DFT results

NaAl2Ge2 (P-3m1, trigonal) | r2SCAN | density: 3.34 g cm⁻³ | energy above the convex hull of competing phases: 32 meV atom⁻¹ | atomization energy per atom: 3.33 eV atom⁻¹ | density of states at the Fermi energy: 0.38 per eV per atom
KCaI3 (R-3c, rhombohedral) | r²SCAN+rVV10 | density: 3.60 g cm⁻³ | energy above the convex hull of competing phases: 49 meV atom⁻¹ | atomization energy per atom: 3.25 eV atom⁻¹ [measured: KCaI3 (Cmcm): density = 3.81 g/cm³]
Li2HgGa (F-43m, cubic) | r2SCAN | density: 7.25 g cm⁻³ | energy above the convex hull of competing phases: 14 meV atom⁻¹ | atomization energy per atom: 1.98 eV atom⁻¹ | density of states at the Fermi energy: 0.23 per eV per atom
Li2CaGe (Fm-3m, cubic) | r2SCAN | density: 2.94 g cm⁻³ | energy above the convex hull of competing phases: 29 meV atom⁻¹ | atomization energy per atom: 2.77 eV atom⁻¹
ScS (P63/mmc) | r2SCAN | density: 3.55 g cm⁻³ | energy above the convex hull of competing phases: 60 meV atom⁻¹ | atomization energy per atom: 5.55 eV atom⁻¹ | density of states at the Fermi energy: 0.54 per eV per atom [measured: ScS (Fm-3m): density = 3.66 g/cm³ (x-ray)]
Li3Au(OH)2 (Pmmn, orthorhombic) | r²SCAN+D4 | density: 4.39 g cm⁻³ | energy above the convex hull of competing phases: 122 meV atom⁻¹
Rb3LuGe3O9 (P63/mmc) | r2SCAN | density: 4.35 g cm⁻³ | atomization energy per atom: 4.94 eV atom⁻¹
BaMg(CO3)2 (R-3) | r2SCAN | density: 3.84 g cm⁻³ | energy above the convex hull of competing phases: 2 meV atom⁻¹ | atomization energy per atom: 5.93 eV atom⁻¹ [measured: BaMg(CO3)2 (norsethite, R32): density = 3.74 g/cm³ (single crystal, natural)]
Cs3AsO4 (Imm2, orthorhombic) | r2SCAN | density: 4.66 g cm⁻³ | energy above the convex hull of competing phases: 31 meV atom⁻¹ | atomization energy per atom: 3.86 eV atom⁻¹
ordered Sn0.5Ge0.5F2 (P21, monoclinic) | optB86b-vdW | density: 4.42 g cm⁻³ | energy above the convex hull of competing phases: 1 meV atom⁻¹
Li2MgSi (F-43m, cubic) | r2SCAN | density: 1.71 g cm⁻³ | energy above the convex hull of competing phases: 18 meV atom⁻¹ | atomization energy per atom: 2.65 eV atom⁻¹
Ba3Sr2Ge3 (I-42m, tetragonal) | r2SCAN | density: 4.65 g cm⁻³ | energy above the convex hull of competing phases: 43 meV atom⁻¹ | atomization energy per atom: 3.30 eV atom⁻¹ | density of states at the Fermi energy: 0.30 per eV per atom
La2MnCrO6 (C2/m) | r2SCAN | density: 6.69 g cm⁻³ | energy above the convex hull of competing phases: 25 meV atom⁻¹ | atomization energy per atom: 6.24 eV atom⁻¹
CaNBr (C2/m, monoclinic) | r²SCAN+rVV10 | density: 3.43 g cm⁻³ | energy above the convex hull of competing phases: 57 meV atom⁻¹ | atomization energy per atom: 4.30 eV atom⁻¹
CoPd (P4/mmm) | r2SCAN | density: 10.46 g cm⁻³ | energy above the convex hull of competing phases: 78 meV atom⁻¹ | atomization energy per atom: 4.35 eV atom⁻¹ | density of states at the Fermi energy: 0.71 per eV per atom
AuF (P63/mmc, hexagonal) | r2SCAN | density: 12.91 g cm⁻³ | density of states at the Fermi energy: 0.52 per eV per atom
B2 VRu | r²SCAN+rVV10 | density: 9.46 g cm⁻³ | atomization energy per atom: 6.12 eV atom⁻¹ | density of states at the Fermi energy: 0.97 per eV per atom
BeWO4 (F-43m) | r2SCAN | density: 3.58 g cm⁻³ | energy above the convex hull of competing phases: 45 meV atom⁻¹ | atomization energy per atom: 6.34 eV atom⁻¹
NbO2Br (P21/m, monoclinic) | r²SCAN+rVV10 | density: 4.91 g cm⁻³ | energy above the convex hull of competing phases: -11 meV atom⁻¹ | atomization energy per atom: 5.86 eV atom⁻¹
PbPtSe (R3, rhombohedral) | r2SCAN | density: 12.02 g cm⁻³ | energy above the convex hull of competing phases: 28 meV atom⁻¹ | atomization energy per atom: 4.13 eV atom⁻¹ | density of states at the Fermi energy: 0.06 per eV per atom
Cs6TlPb8 (R-3, rhombohedral) | r²SCAN+rVV10 | density: 6.08 g cm⁻³ | energy above the convex hull of competing phases: 57 meV atom⁻¹ | atomization energy per atom: 2.41 eV atom⁻¹ | density of states at the Fermi energy: 0.11 per eV per atom
ordered SrSn0.5Ge0.5O3 (I4/m, tetragonal) | r2SCAN | density: 6.35 g cm⁻³ | energy above the convex hull of competing phases: 45 meV atom⁻¹ | atomization energy per atom: 5.23 eV atom⁻¹
Cu2ZnS3 (P63/mmc, hexagonal) | r2SCAN | density: 4.54 g cm⁻³ | energy above the convex hull of competing phases: 195 meV atom⁻¹ | atomization energy per atom: 3.35 eV atom⁻¹ | density of states at the Fermi energy: 0.16 per eV per atom
MoTc2Al (Fm-3m, cubic) | r2SCAN | density: 9.14 g cm⁻³ | energy above the convex hull of competing phases: 49 meV atom⁻¹ | atomization energy per atom: 5.73 eV atom⁻¹ | density of states at the Fermi energy: 0.74 per eV per atom
InZrCl4F (C2/m, monoclinic) | r²SCAN+rVV10 | density: 3.04 g cm⁻³ | energy above the convex hull of competing phases: 67 meV atom⁻¹ | atomization energy per atom: 4.25 eV atom⁻¹
LiH (Fm-3m, cubic) | r2SCAN | density: 0.82 g cm⁻³ | energy above the convex hull of competing phases: -126 meV atom⁻¹ | atomization energy per atom: 2.42 eV atom⁻¹ [measured: density = 0.77 g/cm³ (293 K, approximate), cohesive energy = 467.56 kJ/mol (298.15 K, atomisation enthalpy at 298 K)]
WSeS (P-6m2) | rev-vdW-DF2 | density: 8.47 g cm⁻³ | energy above the convex hull of competing phases: 12 meV atom⁻¹
ThOs (Pm-3m, cubic) | r2SCAN | density: 15.49 g cm⁻³ | energy above the convex hull of competing phases: 208 meV atom⁻¹ | atomization energy per atom: 7.14 eV atom⁻¹ | density of states at the Fermi energy: 0.31 per eV per atom
VFeP (F-43m, cubic) | r2SCAN | density: 6.13 g cm⁻³ | energy above the convex hull of competing phases: 64 meV atom⁻¹ | atomization energy per atom: 4.88 eV atom⁻¹
SrRuN (P42/mmc, tetragonal) | r²SCAN+rVV10 | density: 6.18 g cm⁻³ | energy above the convex hull of competing phases: 166 meV atom⁻¹ | atomization energy per atom: 4.90 eV atom⁻¹ | density of states at the Fermi energy: 0.54 per eV per atom
La2NiPd5 (P4/mmm, tetragonal) | r2SCAN | density: 9.99 g cm⁻³ | energy above the convex hull of competing phases: 82 meV atom⁻¹ | atomization energy per atom: 4.78 eV atom⁻¹ | density of states at the Fermi energy: 0.28 per eV per atom
Pd3ZnSb8 (R-3, rhombohedral) | r2SCAN | density: 7.96 g cm⁻³ | energy above the convex hull of competing phases: 64 meV atom⁻¹ | atomization energy per atom: 3.06 eV atom⁻¹ | density of states at the Fermi energy: 0.49 per eV per atom